When Ba8Cu5AuZn2 (Fmm2) is calculated with LDA (remark: doubtful: it includes the strain energy of another functional's geometry), the E_mix (ref. Ba4Au3Zn and Ba4Cu3Zn, both Pmm2) is 0.225 meV per atom.
We ran LDA on Ba8Cu3Au3Zn2 (Fmm2) (remark: doubtful: it includes the strain energy of another functional's geometry) and found that its E_mix (ref. Ba4Au3Zn and Ba4Cu3Zn, both Pmm2) is -4.612 meV per atom.